Simulation summary

compound & space group & case & method & remark & result \\
\hline
SnGe & P3m1 & - & DFT (r2SCAN) & - & electronic density of states near the Fermi level (within about 0.4 eV) 0.108 states/eV per atom \\
Ta2NbN3 & Cm & C substituting for N (next to 1 Nb and 5 Ta), 16.7% C & DFT (PBE) & doubtful & electronic density of states near the Fermi level (within about 0.4 eV) 0.280 states/eV per atom \\
ordered TaS$_{0.5}$Se$_{1.5}$ & P3m1, trigonal & arsenic-on-selenium substitution (As$_{\mathrm{Se}}$) (site 3 of 3), 1 in 12 & PBE+D3(BJ) & doubtful & electronic density of states near the Fermi level (within about 0.4 eV) 0.647 states/eV per atom \\
Pt$_2$Pd$_2$GeSi & Cm, monoclinic & antimony-on-silicon substitution (Sb$_{\mathrm{Si}}$) (next to 4 Pd and 4 Pt), 1 in 6 & DFT (PBEsol) & - & electronic density of states near the Fermi level (within about 0.4 eV) 0.289 states/eV per atom \\
AgAl & Pm & Zn substituting for Ag (site 3 of 4), under +1.5% of biaxial strain in the (001) plane, 25% Zn & DFT (LDA) & doubtful: the k-mesh, or the interpolation on it, may be too coarse & electronic density of states near the Fermi level (within about 0.4 eV) 0.347 states/eV per atom \\
CoCuInSb & Pmn2$_1$, orthorhombic & arsenic-on-antimony substitution (As$_{\mathrm{Sb}}$), 12.5% As & optB86b-vdW & - & electronic density of states near the Fermi level (within about 0.4 eV) 0.622 states/eV per atom \\
NiSiAs & F$\bar{4}$3m, cubic & - & LAK & - & electronic density of states near the Fermi level (within about 0.4 eV) 0.503 states/eV per atom \\
ZrTa$_2$C$_3$ & P$\bar{3}$m1, trigonal & neutral tantalum-site vacancy (V$_{\mathrm{Ta}}$), 24-atom cell & DFT (r2SCAN) & - & electronic density of states near the Fermi level (within about 0.4 eV) 0.229 states/eV per atom \\
NiPdMn$_2$ & I4/mmm, tetragonal & - & DFT (PBEsol) & not the ground state & electronic density of states near the Fermi level (within about 0.4 eV) 0.614 states/eV per atom; spin polarization near the Fermi level -29.91 %; frequency of the highest optical mode at Γ in the computed cell 245.9 cm⁻¹; maximum local spin moment 3.668 μB; Drude ħω_p (rms average over x, y and z) 5.811 eV; in-plane Drude plasma frequency 5.213 eV \\
Ni2Pt4Si3 & Amm2 & - & DFT (PBEsol) & - & electronic density of states near the Fermi level (within about 0.4 eV) 0.290 states/eV per atom \\
WMoN2 & P63/mmc & - & PW91 & - & electronic density of states near the Fermi level (within about 0.4 eV) 0.380 states/eV per atom \\
Si$_3$C & P$\bar{4}$m2, tetragonal & aluminum-on-silicon substitution (Al$_{\mathrm{Si}}$) (next to 4 Si), 8.33% Al & DFT (PBE) & - & electronic density of states near the Fermi level (within about 0.4 eV) 0.205 states/eV per atom \\
Cu3Sn & P63/mmc & Au substituting for Cu, 1 in 18 & rev-vdW-DF2 & - & electronic density of states near the Fermi level (within about 0.4 eV) 0.255 states/eV per atom \\
NbRu$_3$ & P4/mmm, tetragonal & nickel-on-ruthenium substitution (Ni$_{\mathrm{Ru}}$) (site 2 of 2), under -1.6% of biaxial strain in the (001) plane, 1 in 24 & DFT (r2SCAN) & - & electronic density of states near the Fermi level (within about 0.4 eV) 0.998 states/eV per atom \\
η2-AlCu & - & silver-on-copper substitution (Ag$_{\mathrm{Cu}}$) (site 3 of 3), 1 in 15 & DFT (PBE) & - & electronic density of states near the Fermi level (within about 0.4 eV) 0.195 states/eV per atom \\
Ca$_5$Si$_3$ & Fmmm, orthorhombic & aluminum-on-silicon substitution (Al$_{\mathrm{Si}}$) (8-fold site), 1 in 12 & DFT (r2SCAN) & doubtful & electronic density of states near the Fermi level (within about 0.4 eV) 0.380 states/eV per atom \\